DFT results

| compound | symmetry | method | phonon-limited electrical resistivity at room temperature [μΩ·cm] | mean free path of conduction electrons at room temperature limited by lattice vibrations alone [nm] |
|---|---|---|---|---|
| Fe3Rh intermetallic | Fm-3m | phonons alone in PBEsol, with the spins held in order, at 300 K | 7.35 | 19.9 |